Simulation summary

r2SCAN on HSE06 geometries gives a substitutional Ni impurity (Ni(Si)) in Si (charge -1, spin 1/2, about Cs symmetry, nucleus: Ni with 4 Si at 2.23 to 2.27 Å, part of the defect and with the most spin) (remark: transition-metal guests' couplings missed their lab check; not the lowest state that a search found; the ground state is unsure; much of the isotropic part may be the PAW potential's error; the orbital term is left out, and may be large) an isotropic ⁶¹Ni hyperfine coupling a of 14.5 MHz. DFT-HSE06 gives a Ni-on-Ga substitution (Ni(Ga)) in GaN (charge 0, spin 3/2, about C3v symmetry, nucleus: Ni with 4 N at 1.94 to 1.95 Å, part of the defect and with the most spin) (remark: transition-metal guests' couplings missed their lab check; much of the isotropic part may be the PAW potential's error; the orbital term is left out, and may be large) an isotropic ⁶¹Ni hyperfine coupling a of 61.8 MHz. DFT-HSE06 predicts that Ni on Hf's site in monoclinic HfO2 [P21/c] (charge 0, spin 1, about C1 symmetry, nucleus: Ni with 6 O at 1.86 to 2.18 Å, part of the defect and with the most spin) (remark: transition-metal guests' couplings missed their lab check; the ground state is unsure; much of the isotropic part may be the PAW potential's error; the orbital term is left out, and may be large) has an isotropic ⁶¹Ni hyperfine coupling a of 22.2 MHz.